Relaxed structures from a DFT study of Zn on Ga's site next to a vacancy of As in GaAs (F-43m)

They can include metastable forms and reference structures, such as a clean host or a free molecule. Learned potentials proposed many of the starting structures, and made any amorphous part.

A periodic cell (As107Ga107Zn), relaxed in HSE06:
215
Lattice="0 0 -17.0037 17.0042 0 0 0 -17.0043 0" pbc="T T T"
Ga 5.691 -5.693 -16.99
Zn 16.797 -16.799 -16.817
Ga 3.081 -3.082 -16.752
As 1.444 -15.586 -15.581
As 7.061 -15.597 -15.609
As 12.762 -15.589 -15.594
As 4.248 -12.767 -15.611
As 9.912 -12.758 -15.597
As 15.587 -12.764 -15.594
As 1.415 -9.924 -15.595
As 7.087 -9.929 -15.596
As 12.756 -9.914 -15.597
As 4.252 -7.096 -15.587
As 9.927 -7.088 -15.596
As 15.595 -7.062 -15.609
As 7.094 -4.254 -15.587
As 12.766 -4.25 -15.611
As 9.922 -1.416 -15.596
As 15.584 -1.446 -15.581
As 1.377 -4.273 -15.549
As 4.271 -1.378 -15.549
Ga 0.016 -14.174 -14.173
Ga 5.662 -14.172 -14.181
Ga 11.338 -14.175 -14.182
Ga 2.832 -11.351 -14.186
Ga 8.503 -11.342 -14.173
Ga 14.174 -11.339 -14.182
Ga 0.001 -8.494 -14.19
Ga 5.675 -8.516 -14.17
Ga 11.341 -8.504 -14.173
Ga 8.515 -5.676 -14.17
Ga 14.17 -5.663 -14.181
Ga 11.35 -2.834 -14.186
Ga 8.493 -0.002 -14.19
Ga 14.172 -0.018 -14.173
Ga 2.805 -16.982 -14.134
Ga 2.851 -5.693 -14.144
Ga 5.692 -2.852 -14.144
Ga 16.981 -2.807 -14.135
As 9.908 -15.589 -12.767
As 15.584 -15.585 -12.761
As 7.081 -12.759 -12.759
As 12.749 -12.751 -12.763
As 4.25 -9.934 -12.764
As 9.92 -9.921 -12.758
As 15.587 -9.91 -12.767
As 7.091 -7.092 -12.758
As 12.757 -7.082 -12.759
As 9.932 -4.251 -12.764
As 4.26 -15.586 -12.745
As 1.415 -12.746 -12.749
As 1.412 -7.096 -12.746
As 4.256 -4.257 -12.741
As 15.584 -4.262 -12.745
As 1.415 -1.416 -12.729
As 7.094 -1.414 -12.746
As 12.744 -1.417 -12.749
Ga 16.992 -16.993 -11.329
Ga 2.832 -14.168 -11.335
Ga 8.499 -14.174 -11.34
Ga 14.167 -14.168 -11.344
Ga 5.666 -11.344 -11.337
Ga 11.336 -11.338 -11.339
Ga 17.002 -11.322 -11.339
Ga 2.838 -8.52 -11.337
Ga 8.506 -8.508 -11.335
Ga 14.172 -8.5 -11.34
Ga 5.68 -5.681 -11.33
Ga 11.342 -5.668 -11.337
Ga 17.002 -5.671 -11.329
Ga 2.836 -2.838 -11.324
Ga 8.519 -2.84 -11.337
Ga 14.167 -2.834 -11.335
Ga 5.669 0 -11.329
Ga 11.32 0.001 -11.338
As 1.415 -15.583 -9.919
As 7.084 -15.589 -9.914
As 12.74 -15.583 -9.929
As 4.248 -12.755 -9.915
As 9.914 -12.754 -9.924
As 15.581 -12.741 -9.929
As 1.417 -9.918 -9.906
As 7.084 -9.925 -9.921
As 12.752 -9.916 -9.924
As 4.254 -7.1 -9.924
As 9.923 -7.086 -9.921
As 15.587 -7.086 -9.914
As 1.416 -4.255 -9.916
As 7.099 -4.256 -9.924
As 12.754 -4.25 -9.915
As 4.253 -1.417 -9.916
As 9.916 -1.418 -9.905
As 15.582 -1.416 -9.919
Ga 14.156 -17.001 -8.513
Ga 5.662 -14.176 -8.497
Ga 11.327 -14.169 -8.502
Ga 17 -14.158 -8.513
Ga 2.829 -11.349 -8.488
Ga 8.499 -11.341 -8.501
Ga 14.168 -11.329 -8.502
Ga 0.003 -8.49 -8.489
Ga 5.67 -8.513 -8.497
Ga 11.339 -8.501 -8.501
Ga 2.836 -5.681 -8.512
Ga 8.512 -5.671 -8.497
Ga 14.174 -5.663 -8.497
Ga 0.006 -2.824 -8.501
Ga 5.68 -2.837 -8.512
Ga 11.347 -2.831 -8.488
Ga 2.823 -0.007 -8.501
Ga 8.488 -0.004 -8.488
As 4.24 -15.595 -7.084
As 9.907 -15.588 -7.083
As 15.567 -15.569 -7.116
As 1.413 -12.77 -7.069
As 7.079 -12.757 -7.082
As 12.744 -12.745 -7.089
As 4.248 -9.927 -7.077
As 9.917 -9.919 -7.087
As 15.586 -9.909 -7.083
As 1.419 -7.066 -7.067
As 7.09 -7.092 -7.085
As 12.755 -7.08 -7.082
As 4.268 -4.269 -7.117
As 9.925 -4.25 -7.077
As 15.594 -4.242 -7.084
As 1.414 -1.416 -7.078
As 7.064 -1.42 -7.067
As 12.769 -1.415 -7.069
Ga 11.331 -17.002 -5.673
Ga 16.972 -16.973 -5.695
Ga 8.486 -14.176 -5.659
Ga 14.162 -14.163 -5.676
Ga 5.659 -11.352 -5.657
Ga 11.331 -11.332 -5.665
Ga 17 -11.333 -5.673
Ga 2.832 -8.503 -5.666
Ga 8.505 -8.507 -5.663
Ga 14.174 -8.488 -5.659
Ga 5.67 -5.672 -5.676
Ga 11.351 -5.661 -5.656
Ga 2.863 -2.864 -5.701
Ga 8.501 -2.833 -5.665
Ga 2.822 -14.209 -5.642
Ga 0.005 -5.632 -5.644
Ga 14.207 -2.824 -5.642
Ga 5.63 -0.007 -5.644
As 12.743 -15.583 -4.265
As 9.909 -12.755 -4.251
As 15.581 -12.744 -4.265
As 1.416 -9.921 -4.252
As 12.754 -9.911 -4.251
As 4.251 -7.082 -4.254
As 7.08 -4.253 -4.254
As 9.92 -1.417 -4.251
As 1.392 -15.635 -4.229
As 7.063 -15.602 -4.243
As 4.233 -12.775 -4.242
As 7.078 -9.924 -4.249
As 9.923 -7.079 -4.249
As 15.6 -7.064 -4.243
As 1.426 -4.188 -4.233
As 12.773 -4.234 -4.242
As 4.186 -1.427 -4.232
As 15.634 -1.394 -4.229
Ga 14.17 -16.99 -2.854
Ga 16.989 -14.172 -2.854
Ga 2.803 -5.673 -2.863
Ga 5.671 -2.804 -2.863
Ga 5.564 -14.272 -2.822
Ga 11.334 -14.17 -2.838
Ga 8.476 -11.361 -2.831
Ga 2.82 -11.349 -2.829
Ga 14.169 -11.335 -2.838
Ga 0.001 -8.503 -2.837
Ga 5.66 -8.506 -2.835
Ga 11.359 -8.477 -2.831
Ga 8.505 -5.661 -2.835
Ga 14.271 -5.566 -2.823
Ga 11.347 -2.822 -2.829
Ga 0.361 -2.457 -2.772
Ga 2.454 -0.362 -2.772
Ga 8.502 -0.002 -2.836
As 4.061 -15.762 -1.474
As 15.573 -15.574 -1.462
As 4.276 -4.278 -1.457
As 15.76 -4.063 -1.474
As 9.917 -15.589 -1.42
As 1.409 -12.771 -1.42
As 7.03 -12.807 -1.434
As 12.742 -12.744 -1.422
As 4.248 -9.927 -1.422
As 9.916 -9.917 -1.429
As 15.587 -9.919 -1.42
As 1.418 -7.084 -1.42
As 7.091 -7.092 -1.425
As 12.806 -7.031 -1.434
As 9.925 -4.249 -1.422
As 7.083 -1.42 -1.42
As 12.769 -1.411 -1.42
Ga 5.636 -16.989 -0.054
Ga 16.987 -5.638 -0.054
Ga 2.836 -14.205 -0.016
Ga 8.489 -14.175 -0.011
Ga 14.17 -14.171 -0.028
Ga 5.668 -11.349 -0.008
Ga 11.329 -11.331 -0.005
Ga 17.002 -11.347 -0.007
Ga 2.832 -8.51 -0.006
Ga 8.507 -8.509 -0.001
Ga 14.174 -8.49 -0.011
Ga 11.347 -5.669 -0.008
Ga 8.508 -2.834 -0.006
Ga 14.204 -2.837 -0.017
Ga 11.346 0.001 -0.007

A periodic cell (As107Ga107Zn), relaxed in HSE06:
215
Lattice="0 0 -17.0037 17.0042 0 0 0 -17.0043 0" pbc="T T T"
Ga 8.525 -14.197 -16.989
Ga 5.696 -5.636 -16.977
Ga 11.352 0 -17.001
Ga 5.914 -11.588 -16.758
As 1.589 -9.863 -15.778
As 4.259 -7.104 -15.653
As 1.413 -15.596 -15.579
As 7.089 -15.6 -15.583
As 12.765 -15.577 -15.589
As 4.21 -12.792 -15.568
As 9.928 -12.754 -15.587
As 15.599 -12.73 -15.591
As 7.109 -9.88 -15.563
As 12.758 -9.916 -15.591
As 9.913 -7.083 -15.588
As 15.607 -7.095 -15.606
As 1.423 -4.253 -15.599
As 12.759 -4.26 -15.591
As 7.101 -4.22 -15.571
As 4.249 -1.42 -15.586
As 9.932 -1.413 -15.585
As 15.587 -1.422 -15.591
Ga 0.1 -8.514 -14.275
Ga -0.001 -14.16 -14.177
Ga 11.348 -14.171 -14.164
Ga 2.817 -11.284 -14.203
Ga 14.181 -11.329 -14.171
Ga 5.636 -8.474 -14.168
Ga 11.338 -8.502 -14.179
Ga 2.838 -5.693 -14.209
Ga 8.504 -5.66 -14.169
Ga 14.184 -5.681 -14.18
Ga 0.003 -2.84 -14.177
Ga 5.669 -2.825 -14.159
Ga 11.345 -2.84 -14.17
Ga 2.831 -0.008 -14.17
Ga 8.513 -0.007 -14.159
Ga 14.175 0 -14.173
Ga 5.684 -14.197 -14.147
Ga 8.524 -11.351 -14.148
As 15.591 -15.582 -12.758
As 1.424 -12.732 -12.779
As 12.76 -12.744 -12.752
As 4.252 -9.918 -12.756
As 15.639 -9.903 -12.809
As 1.43 -7.094 -12.776
As 7.085 -7.083 -12.759
As 12.756 -7.088 -12.761
As 4.252 -4.27 -12.775
As 15.589 -4.255 -12.76
As 1.416 -1.422 -12.755
As 12.756 -1.416 -12.755
As 4.246 -15.595 -12.745
As 9.924 -15.583 -12.748
As 7.085 -12.754 -12.745
As 9.924 -9.912 -12.748
As 9.923 -4.252 -12.749
As 7.087 -1.413 -12.74
Ga 0.003 -11.327 -11.351
Ga 14.193 -8.506 -11.364
Ga 0.004 -5.678 -11.353
Ga 2.836 -2.848 -11.351
Ga 0.002 -17.001 -11.34
Ga 2.834 -14.151 -11.346
Ga 8.508 -14.171 -11.324
Ga 14.174 -14.168 -11.336
Ga 5.666 -11.331 -11.331
Ga 11.341 -11.336 -11.332
Ga 2.834 -8.501 -11.337
Ga 8.493 -8.502 -11.334
Ga 5.665 -5.671 -11.338
Ga 11.339 -5.674 -11.334
Ga 8.503 -2.84 -11.327
Ga 14.173 -2.836 -11.34
Ga 5.672 0 -11.32
Ga 11.34 -0.002 -11.333
As 1.416 -15.574 -9.931
As 7.083 -15.577 -9.907
As 12.753 -15.583 -9.919
As 4.248 -12.746 -9.917
As 9.92 -12.744 -9.912
As 15.589 -12.744 -9.927
As 1.416 -9.917 -9.922
As 7.081 -9.916 -9.914
As 12.749 -9.908 -9.923
As 4.249 -7.086 -9.919
As 9.911 -7.088 -9.916
As 15.587 -7.086 -9.93
As 1.415 -4.254 -9.932
As 7.081 -4.26 -9.914
As 12.751 -4.25 -9.922
As 4.25 -1.432 -9.923
As 9.918 -1.416 -9.916
As 15.586 -1.413 -9.925
Ga 2.831 -17.003 -8.519
Ga 14.17 -17.002 -8.503
Ga 0.003 -14.159 -8.501
Ga 5.665 -14.155 -8.489
Ga 11.336 -14.168 -8.498
Ga 2.831 -11.33 -8.494
Ga 8.501 -11.329 -8.492
Ga 14.162 -11.332 -8.51
Ga 5.654 -8.508 -8.492
Ga 11.309 -8.506 -8.48
Ga 17.002 -8.499 -8.505
Ga 2.829 -5.664 -8.508
Ga 8.492 -5.681 -8.488
Ga 14.164 -5.672 -8.509
Ga 5.662 -2.849 -8.492
Ga 11.333 -2.836 -8.5
Ga 17.001 -2.835 -8.512
Ga 8.5 0 -8.497
As 4.248 -15.592 -7.095
As 9.914 -15.582 -7.082
As 15.583 -15.578 -7.09
As 1.417 -12.747 -7.077
As 7.082 -12.73 -7.073
As 12.745 -12.744 -7.083
As 4.242 -9.917 -7.07
As 15.576 -9.916 -7.097
As 1.41 -7.072 -7.097
As 7.066 -7.095 -7.066
As 12.743 -7.086 -7.085
As 4.246 -4.268 -7.07
As 9.912 -4.255 -7.084
As 15.577 -4.248 -7.096
As 1.411 -1.408 -7.099
As 7.082 -1.422 -7.086
As 12.747 -1.413 -7.087
As 9.863 -9.903 -7.033
Ga 11.332 -17.001 -5.667
Ga 17 -16.997 -5.673
Ga 2.85 -14.168 -5.667
Ga 8.496 -14.16 -5.669
Ga 14.171 -14.159 -5.666
Ga -0.001 -11.309 -5.669
Ga 11.322 -11.327 -5.666
Ga 2.818 -8.483 -5.669
Ga 14.167 -8.499 -5.67
Ga 11.32 -5.678 -5.665
Ga 16.995 -5.661 -5.677
Ga 2.829 -2.824 -5.683
Ga 8.495 -2.84 -5.665
Ga 14.161 -2.835 -5.671
Ga 5.666 -0.001 -5.672
Ga 5.669 -11.321 -5.636
Ga 8.398 -8.514 -5.568
Ga 5.655 -5.695 -5.632
As 1.413 -15.58 -4.255
As 7.093 -15.596 -4.255
As 12.742 -15.574 -4.252
As 4.278 -12.76 -4.255
As 15.596 -12.747 -4.252
As 1.402 -9.875 -4.266
As 12.751 -9.917 -4.252
As 15.576 -7.072 -4.258
As 12.74 -4.254 -4.253
As 1.396 -4.221 -4.272
As 4.248 -1.418 -4.258
As 9.918 -1.422 -4.252
As 15.573 -1.408 -4.258
As 9.894 -12.732 -4.244
As 4.226 -7.108 -4.206
As 9.896 -7.094 -4.239
As 7.074 -4.253 -4.246
As 6.895 -9.863 -4.079
Zn 2.626 -11.524 -3.043
Ga 5.639 -14.207 -2.859
Ga 8.47 -11.284 -2.852
Ga -0.001 -8.483 -2.851
Ga 2.801 -5.643 -2.868
Ga 14.154 -17.003 -2.837
Ga 0.001 -14.168 -2.819
Ga 11.326 -14.151 -2.834
Ga 14.179 -11.33 -2.837
Ga 11.335 -8.501 -2.834
Ga 8.463 -5.693 -2.83
Ga 14.165 -5.664 -2.839
Ga 5.656 -2.836 -2.829
Ga 11.321 -2.848 -2.832
Ga 16.989 -2.824 -2.84
Ga 2.821 -0.008 -2.848
Ga 8.503 -0.008 -2.837
Ga 5.288 -8.565 -2.475
As 7.104 -12.792 -1.458
As 4.248 -15.612 -1.421
As 9.928 -15.595 -1.423
As 15.578 -15.592 -1.42
As 1.414 -12.76 -1.391
As 12.756 -12.746 -1.42
As 9.916 -9.918 -1.417
As 15.602 -9.917 -1.426
As 1.463 -7.108 -1.443
As 7.019 -7.104 -1.409
As 12.753 -7.086 -1.419
As 4.247 -4.259 -1.421
As 9.898 -4.27 -1.416
As 15.602 -4.268 -1.422
As 1.411 -1.418 -1.42
As 7.087 -1.42 -1.419
As 12.75 -1.432 -1.418
Ga 3.194 -8.565 -0.38
Ga 2.81 -14.207 -0.03
Ga 14.183 -14.155 -0.003
Ga 0.033 -11.321 0
Ga 11.342 -11.331 -0.003
Ga 8.504 -8.474 -0.032
Ga 14.181 -8.508 -0.015
Ga 0.036 -5.695 -0.013
Ga 11.335 -5.671 -0.003
Ga 2.839 -2.836 -0.012
Ga 8.513 -2.825 0.001
Ga 14.181 -2.849 -0.006
Ga 5.67 -0.013 0.001
Ga 17 -0.001 -0.003

A periodic cell (As107Ga107Zn, charge -1, net moment 1 μB), relaxed in HSE06:
215
Lattice="0 0 -17.0037 17.0042 0 0 0 -17.0043 0" pbc="T T T"
Ga 5.662 -5.656 -17.001
Zn 16.819 -16.814 -16.802
As 1.457 -15.587 -15.566
As 7.061 -15.598 -15.607
As 12.769 -15.589 -15.589
As 4.251 -12.769 -15.608
As 9.915 -12.756 -15.595
As 15.594 -12.763 -15.589
As 1.42 -9.917 -15.592
As 7.089 -9.923 -15.593
As 12.761 -9.91 -15.595
As 4.254 -7.082 -15.584
As 9.929 -7.083 -15.593
As 15.603 -7.056 -15.607
As 1.436 -4.224 -15.587
As 7.088 -4.248 -15.584
As 12.774 -4.245 -15.608
As 15.593 -1.452 -15.566
As 4.228 -1.431 -15.588
As 9.922 -1.414 -15.592
Ga 0.025 -14.175 -14.168
Ga 5.667 -14.174 -14.176
Ga 11.342 -14.174 -14.18
Ga 2.837 -11.348 -14.185
Ga 8.505 -11.338 -14.171
Ga 14.179 -11.336 -14.18
Ga 0.007 -8.485 -14.184
Ga 5.671 -8.505 -14.174
Ga 11.344 -8.499 -14.171
Ga 2.838 -5.655 -14.173
Ga 8.51 -5.666 -14.174
Ga 14.179 -5.661 -14.176
Ga 0.005 -2.844 -14.156
Ga 5.66 -2.833 -14.173
Ga 11.354 -2.831 -14.185
Ga 2.85 0.001 -14.156
Ga 8.49 -0.002 -14.184
Ga 14.181 -0.02 -14.168
As 9.912 -15.587 -12.764
As 15.589 -15.584 -12.755
As 7.084 -12.755 -12.756
As 12.754 -12.748 -12.76
As 4.253 -9.928 -12.761
As 9.923 -9.917 -12.755
As 15.592 -9.906 -12.764
As 1.423 -7.083 -12.752
As 7.092 -7.086 -12.756
As 12.761 -7.079 -12.756
As 9.934 -4.247 -12.761
As 7.088 -1.418 -12.752
As 4.264 -15.585 -12.74
As 1.421 -12.742 -12.744
As 4.257 -4.252 -12.746
As 15.591 -4.258 -12.74
As 1.42 -1.415 -12.745
As 12.748 -1.415 -12.744
Ga 0.001 -17 -11.335
Ga 11.323 -17.002 -11.335
Ga 2.839 -14.169 -11.333
Ga 8.502 -14.172 -11.337
Ga 14.172 -14.166 -11.341
Ga 0.003 -11.317 -11.335
Ga 5.668 -11.34 -11.335
Ga 11.34 -11.334 -11.336
Ga 2.836 -8.51 -11.34
Ga 8.507 -8.501 -11.334
Ga 14.177 -8.496 -11.337
Ga 0.004 -5.672 -11.329
Ga 5.676 -5.67 -11.334
Ga 11.345 -5.663 -11.335
Ga 2.837 -2.832 -11.333
Ga 8.516 -2.831 -11.341
Ga 14.174 -2.833 -11.333
Ga 5.677 0.001 -11.329
As 1.419 -15.583 -9.917
As 7.089 -15.586 -9.909
As 12.743 -15.58 -9.925
As 4.252 -12.752 -9.91
As 9.918 -12.751 -9.92
As 15.586 -12.738 -9.925
As 1.421 -9.912 -9.902
As 7.088 -9.921 -9.918
As 12.756 -9.912 -9.92
As 4.258 -7.096 -9.923
As 9.927 -7.082 -9.918
As 15.592 -7.083 -9.909
As 1.421 -4.251 -9.916
As 7.102 -4.252 -9.923
As 12.758 -4.247 -9.91
As 4.256 -1.415 -9.916
As 9.917 -1.416 -9.902
As 15.588 -1.413 -9.917
Ga 14.162 -16.999 -8.51
Ga 0 -14.156 -8.51
Ga 5.665 -14.175 -8.491
Ga 11.331 -14.167 -8.496
Ga 2.832 -11.343 -8.486
Ga 8.502 -11.338 -8.497
Ga 14.173 -11.325 -8.496
Ga 0.008 -8.485 -8.482
Ga 5.671 -8.509 -8.495
Ga 11.343 -8.496 -8.497
Ga 2.84 -5.676 -8.51
Ga 8.514 -5.666 -8.495
Ga 14.18 -5.659 -8.491
Ga 0.012 -2.822 -8.497
Ga 5.682 -2.835 -8.51
Ga 11.348 -2.827 -8.486
Ga 2.828 -0.006 -8.497
Ga 8.49 -0.002 -8.482
As 4.243 -15.593 -7.077
As 9.91 -15.585 -7.076
As 15.572 -15.566 -7.113
As 1.416 -12.764 -7.068
As 7.082 -12.755 -7.077
As 12.748 -12.743 -7.084
As 4.252 -9.923 -7.072
As 9.922 -9.916 -7.083
As 15.59 -9.904 -7.076
As 1.423 -7.06 -7.06
As 7.095 -7.089 -7.082
As 12.76 -7.077 -7.077
As 4.274 -4.268 -7.112
As 9.929 -4.246 -7.072
As 15.599 -4.238 -7.077
As 1.419 -1.413 -7.071
As 7.065 -1.418 -7.061
As 12.77 -1.41 -7.068
Ga 11.334 -17 -5.665
Ga 16.975 -16.969 -5.686
Ga 8.486 -14.176 -5.651
Ga 14.167 -14.162 -5.671
Ga 0.001 -11.329 -5.665
Ga 11.335 -11.329 -5.658
Ga 2.838 -8.497 -5.658
Ga 8.51 -8.504 -5.658
Ga 14.181 -8.481 -5.651
Ga 5.677 -5.671 -5.668
Ga 2.868 -2.863 -5.693
Ga 8.502 -2.833 -5.658
Ga 2.821 -14.202 -5.64
Ga 5.662 -11.35 -5.65
Ga 11.355 -5.657 -5.65
Ga 0.015 -5.621 -5.63
Ga 14.208 -2.815 -5.639
Ga 5.626 -0.01 -5.63
As 12.748 -15.581 -4.258
As 15.586 -12.743 -4.258
As 1.402 -15.632 -4.227
As 7.064 -15.602 -4.235
As 4.236 -12.774 -4.237
As 9.914 -12.754 -4.245
As 1.42 -9.915 -4.244
As 7.084 -9.923 -4.244
As 12.76 -9.908 -4.245
As 4.258 -7.08 -4.247
As 9.928 -7.078 -4.244
As 15.607 -7.058 -4.235
As 7.086 -4.252 -4.247
As 1.446 -4.191 -4.218
As 12.779 -4.231 -4.237
As 4.196 -1.44 -4.218
As 9.92 -1.414 -4.244
As 15.638 -1.397 -4.226
Ga 14.18 -16.991 -2.85
Ga 16.997 -14.174 -2.85
Ga 5.555 -14.283 -2.811
Ga 11.337 -14.171 -2.831
Ga 8.478 -11.361 -2.825
Ga 2.826 -11.345 -2.823
Ga 14.176 -11.332 -2.831
Ga 0.016 -8.487 -2.822
Ga 5.669 -8.5 -2.828
Ga 11.366 -8.472 -2.825
Ga 8.505 -5.664 -2.828
Ga 2.853 -5.646 -2.833
Ga 14.288 -5.55 -2.811
Ga 5.652 -2.847 -2.833
Ga 11.35 -2.82 -2.823
Ga 0.407 -2.428 -2.769
Ga 2.434 -0.4 -2.77
Ga 8.493 -0.01 -2.822
As 4.056 -15.779 -1.467
As 15.59 -15.584 -1.452
As 15.785 -4.05 -1.468
As 9.918 -15.589 -1.416
As 1.414 -12.768 -1.415
As 7.029 -12.809 -1.43
As 12.751 -12.746 -1.416
As 4.251 -9.92 -1.416
As 9.921 -9.915 -1.424
As 15.595 -9.912 -1.416
As 1.426 -7.06 -1.413
As 7.086 -7.08 -1.412
As 12.814 -7.023 -1.43
As 4.236 -4.231 -1.396
As 9.925 -4.245 -1.416
As 7.065 -1.42 -1.413
As 12.774 -1.408 -1.415
Ga 2.732 -2.728 -0.093
Ga 2.838 -14.213 -0.016
Ga 8.487 -14.176 -0.005
Ga 14.182 -14.177 -0.025
Ga 0.004 -11.342 -0.002
Ga 5.669 -11.346 -0.004
Ga 11.335 -11.33 -0.002
Ga 2.834 -8.493 -0.004
Ga 8.506 -8.501 -0.002
Ga 14.182 -8.482 -0.005
Ga 11.351 -5.663 -0.004
Ga 0.012 -5.604 -0.012
Ga 8.498 -2.829 -0.004
Ga 14.219 -2.832 -0.016
Ga 5.609 -0.006 -0.012
Ga 11.348 0.001 -0.002
